DFT results

a-InGaZnO₄, In atom (bonded to 5 O; 2.99 Å from the defect) at interstitial H (charge +1; as a hydroxyl; nearest metals Ga at 2.3 Å, Zn at 2.6 Å, In at 2.8 Å, In at 2.9 Å and In at 3.0 Å) by HSE06 on r2SCAN geometries (remark: such values missed their lab check, which had only other elements; a learned potential made the glass; includes a lasting rearrangement of the glass) => quadrupole coupling constant C_Q of ¹¹⁵In 248 MHz